Simulation summary

Task: estimate the optB88-vdW result for RuW2Ta3 (Cmm2).
Answer: volume per atom 16.7 Å³/atom

Q: What does hybrid DFT (HSE06) give for RbCsHOCl (P1) (+1.5% biaxial strain in the (001) plane, other dimensions held)?
A: The minimum optical phonon frequency ω_min at the Γ point (imaginary modes negative) is 34.30 cm-1.

Q: What does mBEEF give for SrMgZnAl (F-43m) (at 1.5 GPa)?
A: The electronic density of states near the Fermi level (within about 0.2 eV) is 0.314 states/eV per atom and the ⟨v_F⟩ is 9.067 10⁵ m/s.

Q: What does BEEF-vdW give for Sn2GeSiAs4 (I-42m)?
A: The formation energy per atom is 0.16 eV per atom.